Calculated properties

DFT-HSE06 run on MoPt3Ni3 (space group P63/m) finished: average DOS within approximately ±0.4 eV of the Fermi level = 0.527 states/eV per atom
rev-vdW-DF2 run on SnTiNb2S8 (space group C2), silver at the tin position (Ag_Sn), 1 in 4 finished: average DOS within approximately ±0.4 eV of the Fermi level = 0.351 states/eV per atom
HSE12s run on WMo2Ge3Si3 (space group Cm), manganese at the molybdenum position (Mn_Mo) (next to 6 Ge and 4 Si), 1 in 6 finished: average DOS within approximately ±0.4 eV of the Fermi level = 0.142 states/eV per atom, electron spin polarization in an energy window around EF = -39.14 %, total magnetic moment per cell = 3.182 Bohr magnetons, maximum local spin moment = 3.960 Bohr magnetons
BEEF-vdW run on Ca2MgPt4Al3 (space group P-4m2) finished: average DOS within approximately ±0.4 eV of the Fermi level = 0.434 states/eV per atom
DFT (LDA) run on CaPdAs (space group Amm2) finished: average DOS within approximately ±0.4 eV of the Fermi level = 0.456 states/eV per atom
DFT-HSE06 run on Ba2GaAl (space group R3m) finished: average DOS within approximately ±0.4 eV of the Fermi level = 0.619 states/eV per atom
DFT-HSE06 run on SnGe2Si5 (space group P3m1) finished: average DOS within approximately ±0.4 eV of the Fermi level = 0.066 states/eV per atom
vdW-DF2 run on Mg14NiSn (space group P-6m2), neutral nickel on the magnesium site (Ni_Mg) (next to 10 Mg, 1 Ni and 1 Sn), 32-atom cell finished: average DOS within approximately ±0.4 eV of the Fermi level = 0.396 states/eV per atom
DFT-HSE06 run on BaNi2Al9 (space group P6/mmm), zinc at the nickel position (Zn_Ni), 1 in 4 finished: average DOS within approximately ±0.4 eV of the Fermi level = 0.349 states/eV per atom
optB88-vdW run on Mg3Ru3Ga2B (space group P-62m) finished: average DOS within approximately ±0.4 eV of the Fermi level = 0.545 states/eV per atom
DFT (LDA) run on ScCu5Ga7 (space group Cm), zinc at the gallium position (Zn_Ga) (next to 4 Cu, 9 Ga and 1 Sc), 1 in 14 finished: average DOS within approximately ±0.4 eV of the Fermi level = 0.264 states/eV per atom
DFT-r2SCAN run on ZrCo3B2 (space group P6/mmm), gallium at the boron position (Ga_B), 1 in 12 finished: average DOS within approximately ±0.4 eV of the Fermi level = 0.475 states/eV per atom
DFT-PBEsol run on Ga4AlAsSb4 (space group R3m) finished: average DOS within approximately ±0.4 eV of the Fermi level = 0.052 states/eV per atom
DFT-r2SCAN run on iron sesquisulfide (space group R-3c) finished: average DOS within approximately ±0.4 eV of the Fermi level = 0.698 states/eV per atom
r2SCAN+rVV10 run on MgPtSn (space group P-62m), Ni substituting for Pt (next to 3 Mg and 6 Sn), 1 in 9 finished: average DOS within approximately ±0.4 eV of the Fermi level = 0.324 states/eV per atom
DFT-r2SCAN run on Mg3La4Ag (space group P4/mmm), neutral lanthanum vacancy defect (Vac_La) (8-fold site), 32-atom cell finished: average DOS within approximately ±0.4 eV of the Fermi level = 1.039 states/eV per atom
DFT-r2SCAN run on SrZnSn (space group P63/mmc) finished: average DOS within approximately ±0.4 eV of the Fermi level = 0.251 states/eV per atom
DFT (LDA) run on TaSnS3Se (space group P3m1), neutral selenium vacancy defect (Vac_Se), 24-atom cell finished: average DOS within approximately ±0.4 eV of the Fermi level = 0.264 states/eV per atom
DFT-HSE06 run on CaCo6As4 (space group P-6m2), Rh substituting for Co (11-fold site), 1 in 18 (remark: doubtful: the cell isn't fully relaxed) finished: average DOS within approximately ±0.4 eV of the Fermi level = 0.382 states/eV per atom
DFT-r2SCAN run on HfCrAl4 (space group Pmma) finished: average DOS within approximately ±0.4 eV of the Fermi level = 0.425 states/eV per atom, electron spin polarization in an energy window around EF = -28.93 %, maximum local spin moment = 1.863 Bohr magnetons
rMS-RPBEl run on VAu15Cu16 (space group I4/mmm) finished: average DOS within approximately ±0.4 eV of the Fermi level = 0.348 states/eV per atom, electron spin polarization in an energy window around EF = 12.36 %, maximum local spin moment = 2.333 Bohr magnetons
HISS run on dinickel germanide (space group P-62m) finished: average DOS within approximately ±0.4 eV of the Fermi level = 0.193 states/eV per atom
MS0 run on tetragonal diplatinum silicide, tin at the platinum position (Sn_Pt), 1 in 16 finished: average DOS within approximately ±0.4 eV of the Fermi level = 0.331 states/eV per atom
DFT-r2SCAN run on Nb5GaSn2 (space group C2/c) finished: average DOS within approximately ±0.4 eV of the Fermi level = 0.585 states/eV per atom
DFT (LDA) run on Sc10Sb5As3Se2 (space group Pm) finished: average DOS within approximately ±0.4 eV of the Fermi level = 0.328 states/eV per atom
DFT-HSE06 run on Sc2Hf2Ir3 (space group R-3m) finished: average DOS within approximately ±0.4 eV of the Fermi level = 0.278 states/eV per atom
DFT-PBEsol run on CuAg3Sb4 (space group Cm) finished: average DOS within approximately ±0.4 eV of the Fermi level = 0.430 states/eV per atom, mixing energy relative to AgSb and CuSb in the Cmcm structure = 16.43 meV atom⁻¹
DFT-PBEsol run on Hf4FeCu3 (space group Pmmm), palladium at the copper position (Pd_Cu) (next to 4 Cu, 2 Fe and 8 Hf), 1 in 12 finished: average DOS within approximately ±0.4 eV of the Fermi level = 0.800 states/eV per atom
DFT-HSE06 run on Mg2Rh5NiB2 (space group P4/mbm) finished: average DOS within approximately ±0.4 eV of the Fermi level = 0.265 states/eV per atom, electron spin polarization in an energy window around EF = -8.55 %, maximum local spin moment = 1.304 Bohr magnetons
MS-PBEl run on titanium monoantimonide (space group P213) finished: average DOS within approximately ±0.4 eV of the Fermi level = 0.569 states/eV per atom
DFT-PBEsol run on Ba2Ag3Al4Sn (space group C222) finished: average DOS within approximately ±0.4 eV of the Fermi level = 0.547 states/eV per atom
r2SCAN+rVV10 run on ZrCu7Al5 (space group Cm) finished: average DOS within approximately ±0.4 eV of the Fermi level = 0.274 states/eV per atom